## pyrite-type SiN2, Cu on the Si site (Cu_Si), 1 in every 8 substituted
BLYP results
calculated largest spacing between adjacent energy levels near the Fermi level: 3.830 eV
calculated E_LUMO − E_HOMO: 0.000 eV